First-principles data

formula & symmetry & theory & Grüneisen γ (300 K, r²SCAN) & isochoric temperature derivative of pressure at 300 K from r2SCAN [MPa/K] \\
\hline
Rh$_4$InAs$_3$ & Imm2 & r2SCAN, quasi-harmonic to first order & 1.98 & 4.75 \\